DFT results

Cr2P (Fm-3m)
functional: r2SCAN meta-GGA
remark: doubtful
K_0: 113 GPa

BaSrPb2S4 (P2/m), on the lattice of BaSrPb2Se4
functional: r2SCAN meta-GGA
K_0: 32 GPa

trigonal Zr2Ni4ZnAl (#164)
functional: HSE06 hybrid DFT
K_0: 156 GPa

rhombohedral Ge4SnS2Se3 (#166)
functional: PET-OMat-S (machine-learned potential)
K_0: 54 GPa

triclinic MgGaF5 (#2)
functional: GGA-PBEsol
K_0: 36 GPa

monoclinic ZrSc5Ru8In2 (#10)
functional: MACE-MPA-0 (machine-learned potential)
K_0: 143 GPa

hexagonal Zr3In (#194)
functional: MACE-MPA-0 (machine-learned potential)
K_0: 98 GPa

Sc5As4Se (I4/m)
functional: PET-OMAD-S (machine-learned potential)
K_0: 87 GPa

trigonal SnAu2InBi (#156)
functional: MACE-MPA-0 (machine-learned potential)
K_0: 37 GPa

NaMg5 (P6/mmm)
functional: SevenNet-l3i5 (machine-learned potential)
K_0: 25 GPa

rhombohedral KIrTe2 (#166)
functional: GGA-PBEsol
K_0: 48 GPa

tetragonal Ti4NbCo5 (#123)
functional: SevenNet-0 (machine-learned potential)
K_0: 165 GPa

hexagonal Zr3CrAl3Si2 (#189)
functional: GGA-PBEsol
K_0: 135 GPa

trigonal TeSbCl (#156)
functional: PBEsol+D3
remark: doubtful: it relaxed to a cell whose proportions differ from the given one's by over 8%
K_0: 36 GPa

tetragonal Fe2Ru9Ag (#123)
functional: PET-OMat-S (machine-learned potential)
K_0: 235 GPa

rhombohedral BeHgZn2S4 (#160)
functional: PET-OMAD-S (machine-learned potential)
K_0: 72 GPa